Calculated properties

compound; space group; system; method; result
CsPbCl₂I; Pmmm, #47; -; DFT (PBE); hole eff. mass (directional harmonic avg.) 1.060 mₑ
GaAl₂Sb₃; P3m1, #156; P = 2 GPa; DFT (PBEsol); volume per atom 28 Å^3/atom